Computed values

Within ωB97M-V//ωB97X-D3(BJ), the gas-phase dissociation ZnEt2(OMe2)⁻ (in loosely held pieces) → ZnEt(OMe2) + C2H5⁻ (remark: not checked against measurements; more diffuse functions might bind the anion more; the ion is at best metastable; a dipole-bound anion wouldn't show in this basis) is found to have an E_diss at 0 K of 2.59 eV.

A C atom (bonded to 3 H and C; 3.3 Å above the adsorbate-free surface's top heavy atom; one of 3 alike) of intact adsorbed Si(OEt)4 on bare RuAl (110) substrate (adsorbed at a surface density of 1.00 × 10¹⁴ per cm²) was studied in PBEsol ΔSCF on r2SCAN+rVV10 geometries (remark: not checked against measurements; at best metastable, as a reacted form is lower), where its core-level C 1s binding-energy shift (relative to C bonded to 3 H and C in gaseous Si(OEt)4, after adding the adsorbate-free surface's work function) equals -0.91 eV.

Within r2SCAN meta-GGA, Ag on a lattice site (AgRh) in Rh in Fm-3m is found to have a partial charge on silver from Bader analysis of 0.06 e, an atomic magnetic moment of silver of 0.0 μ_B, a relaxation volume ΔV_rel of 3.2 Å^3 and a d_min(Ag-Rh) of 2.73 Å.

Si_2O≡Si dangling bond near the Si(001)/HfO2 interface (0.4 Å into the Si from interface 1, the upper (001) face of Si against HfO2, total charge +1, reaction: Si-H + H on an anion → bare Si + H2) was studied in r2SCAN meta-GGA (remark: one path at one site in one model; the end was held apart, and is no minimum; a doubtful saddle; no saddle lies above both ends; more than one step, with one saddle converged; the same calculation in HSE06 missed its lab check), where its energy of the transition state relative to the final state equals 0.00 eV.

the Si–Ge bond-breaking reaction of the SiGe model cluster SiH2(GeH3)-GeH3 with HF and AcOH in water (associative mechanism, 3 additional explicit waters, preformed etchant complex at 1 mol/L) was studied in ωB97M-V/SMD//B3LYP-D4 (remark: this method missed its lab check; the change with temperature is unreliable; ωB97M-V's barriers for Ge and SiGe are far above those from measured etch rates), where its ΔG‡(80 °C, largest rise from reactants or any earlier minimum) equals 99.8 kJ mol⁻¹ and its log10 of the Eyring rate constant per bond (s⁻¹) at 80 °C and 1 M preassociated etchant equals -1.9.

gaseous Ge(SH)2⁻ (doublet, anion of: bis(sulfanyl)germanium) was studied in ωB97X-D3(BJ), where its central atom–ligand distance d(Ge–S) equals 2.354 Å and its θ(S–Ge–S) equals 96 °.

Within r2SCAN meta-GGA, BaIn in Cmcm (r2SCAN structure, axes c < a < b) is found to have an average Fermi velocity of 5.01 ×10⁵ m/s.

Within transition-state theory on ωB97M-V//r2SCAN+rVV10, dichlorobis(cyclopentadienyl)hafnium adsorbed on Si(100)-(2×1) with two H per dimer, one on each dimer atom (1.18 nm² supercell) (remark: not checked against measurements) is found to have a base-10 logarithm of the rate constant for desorption of the intact molecule in s⁻¹ at 150 °C of 10.0, a base-10 logarithm of the rate constant for desorption of the intact molecule in s⁻¹ at 250 °C of 11.5, a base-10 logarithm of the rate constant for desorption of the intact molecule in s⁻¹ at 350 °C of 12.4 and a base-10 logarithm of the rate constant for desorption of the intact molecule in s⁻¹ at 450 °C of 13.1.

Within DFT (PBEsol), wurtzite GaN alloyed with Gd at 16.7% of the cation sites (zero stress, single Ga40Gd8N48 SQS, lowest-energy unconstrained switching path found, 48 f.u. reversed) (remark: not checked against measurements) is found to have a barrier height for polarization switching of 85.1 meV per formula unit.

Ni at the coincidence interface of Cu(111) with β-Si3N4(0001) (one solute atom per 0.50 nm², matched at 9:1 surface cells, rotated by 0°, Si3N4 strained by -0.3% and -0.3%) was studied in r2SCAN meta-GGA (remark: not checked against measurements; an idealized interface, with no sites tried inside the Si3N4), where its segregation energy at the preferred site with respect to the substitutional position in bulk Cu (negative = exothermic) equals -0.31 eV.

Within LAK on r2SCAN geometries, Mg-substituted GaAs (F-43m, Ga-site dopant fraction 6.25%, dopant concentration 1.4×10²¹ cm⁻³) (neutral dopants on a regular lattice, r2SCAN cell of the dopant-free crystal, SOC off) (remark: not checked against measurements) is found to have a hole Fermi energy measured down from the top of the valence band of 0.307 eV and a conduction band minimum relative to the Fermi level of 1.781 eV.

zinc- and niobium-codoped wurtzite GaN, with 25% and 12.5% of cation sites occupied, respectively (zero stress, single Ga30Zn12Nb6N48 SQS, lowest-energy unconstrained switching path found, 48 f.u. reversed) was studied in r2SCAN+rVV10 (remark: not checked against measurements), where its barrier height for polarization switching equals 86.8 meV per formula unit.